DFT results

According to DFT-r2SCAN, Hf2MoAg (space group P4/mmm) has a minimum optical phonon frequency ω_min at the Γ point (imaginary modes negative) of 79.12 cm⁻¹. According to DFT-r2SCAN, K2PdO2 (space group Immm) (remark: without LO-TO splitting) has an ω_max(Γ) of 520 cm⁻¹. According to DFT-r2SCAN, Nb4Rh (space group I4/m) has an a-axis lattice constant of 7.183 Å, a length of lattice vector c of 3.317 Å, a crystallographic density Dx of 9.208 g/cm³ and an average distance from each atom to its closest neighbor of 2.796 Å. At the DD-r2SCANH level, ordered Ge0.5Si0.5C (space group P-4m2) shows a calculated minimum direct band gap of 2.911 eV. According to DFT-PBEsol, BVO4 (space group I4_1/amd) (remark: doubtful) has a static dielectric constant ε0 of 25. At the DFT-r2SCAN level, SrAuZn2Ga (space group Imm2) (on the lattice of SrCuZn2Ga) shows an average distance from each atom to its closest neighbor of 2.662 Å and an average nearest-neighbor distance at the 5-coordinate Au site of 2.574 Å. At the LDA (VWN) level, 3R-niobium disulfide (space group R3m) (biaxially strained by +0.5% in the (0001) plane) shows an electronic DOS in a window of about ±0.2 eV centered on the Fermi energy of 0.962 states/eV per atom and a mean Fermi velocity ⟨vF⟩ of 2.247 10⁵ m/s. At the DFT-PBEsol level, TaFePtPd (space group I-4m2) (+1% biaxial strain in the (001) plane) shows a calculated E_gap of 0.0 eV. At the DFT-r2SCAN level, GeSn4C (space group Cm) (remark: without LO-TO splitting) shows an ω_max(Γ) of 595 cm⁻¹. According to DFT-r2SCAN, CsGaS2 (space group R-3m) (on the lattice of CsScS2) has an average distance from each atom to its closest neighbor of 2.813 Å and an average nearest-neighbor distance at the 6-coordinate Ga site of 2.584 Å. At the DFT-r2SCAN level, CaMg5P4 (space group P-3m1) (+1.6% biaxial strain in the (0001) plane) shows an a-axis lattice constant of 4.254 Å, a length of lattice vector c of 13.37 Å, a crystallographic density Dx of 2.262 g/cm³, an average distance from each atom to its closest neighbor of 2.647 Å, a shortest Ca–X distance (X in the first shell) of 3.021 Å and a longest Ca bond length in the first coordination shell of 3.021 Å. According to HLE17, Ag3TaSSe3 (space group R3m) has an orientationally averaged effective hole mass (harmonic average) of 0.933 mₑ. According to DFT-HSE06, Rh3PtAl4 (space group P4/mmm) has a formation energy of -1.3 eV atom⁻¹. According to DFT-PBEsol, Nb4TiMo3 (space group P4/mmm) has an atomic volume of 16 Å³ per atom. According to DFT-r2SCAN, RuIn3 (space group P4_2/mnm) (uniaxial [110] strain of +2.4%) has an atomic volume of 23 Å³ per atom. At the DFT-HSE06 level, RbYSe2 (space group R3m) (lattice fixed to that of KYSe2) shows a calculated E_gap of 2.9 eV.